First-principles data

r2SCAN on r2SCAN+rVV10 geometries predicts that the reaction Ge-Se + CH3OH → Ge-OCH3 + H-Se of one molecule with one Ge-Se bond in GeSe (amorphous) (a 2.4 Å bond chosen as representative, in a 96° Ge–Se–Ge bridge, with 2 Se and 2 Ge on the attacked Ge and 2 Ge on the leaving Se) (remark: not checked against measurements; a learned potential made the glass) has an energy of the molecule beside the bond before it reacts (relative to the free gas and the empty glass) of -0.34 eV.
r2SCAN on r2SCAN+rVV10 geometries predicts that the reaction Si-H + H2 → Si-H + H2 of one molecule with one Si-H bond in amorphous hydrogenated silicon-rich nitride (SiN:H) with 13 atomic percent hydrogen (simulation cell Si$_{52}$N$_{56}$H$_{16}$) (typical Si–H bond (1.49 Å), Si coordinated by 1 H + 1 N + 2 Si, leaving H bonded to 1 Si) (remark: not checked against measurements; the glass is a bond-switching model) has an energy of the molecule beside the bond before it reacts (relative to the free gas and the empty glass) of 0.52 eV.
r2SCAN on r2SCAN+rVV10 geometries predicts that the reaction Si-H + HBr → Si-Br + H2 of one molecule with one Si-H bond in amorphous hydrogenated silicon carbonitride (a-SiCN:H) containing 21 at.% hydrogen (Si$_{46}$N$_{32}$C$_{26}$H$_{28}$ model) (for a single 1.5 Å bond judged typical, the attacked silicon binding hydrogen at 1.50 Å and three carbon atoms at 1.78, 1.82 and 1.97 Å, the leaving hydrogen binding 1 Si) (remark: not checked against measurements; the glass is a bond-switching model; this glass's gap and easiest reactions may be those of defects) has an energy of the molecule beside the bond before it reacts (relative to the free gas and the empty glass) of -0.16 eV.